{"compound": "InGaZnO4 in a low-density amorphous state at 5.24 g/cm³", "system": "O atom (neighbours Zn at 2.05 Å (which has 4 O), Zn at 2.07 Å (3 O), In at 2.11 Å (5 O), In at 2.18 Å (6 O); 2.71 Å from the defect) at an O vacancy holding two H (charge +1; as two H on metals; the missing O was bonded to 2 Ga and 2 Zn; nearest metals Ga at 1.8 Å, Zn at 2.1 Å, Ga at 2.7 Å, Zn at 3.0 Å and Zn at 3.6 Å)", "method": "HSE06 on r2SCAN geometries", "remark": "a learned potential made the glass; the structure isn't a minimum in HSE06; this form is never the stable one in HSE06", "isotropic component of the ¹⁷O hyperfine tensor [MHz]": -14.4, "smallest-magnitude ¹⁷O A-tensor principal component [MHz]": -2.9, "intermediate-magnitude principal value of the ¹⁷O hyperfine tensor [MHz]": -3.1, "¹⁷O hyperfine coupling Azz (largest-magnitude principal value) [MHz]": -37.3}